DFT results

HSE06 hybrid DFT run on Cu2TiF6 (P-31m) finished: median photon energy of the optical transitions = 8.473 eV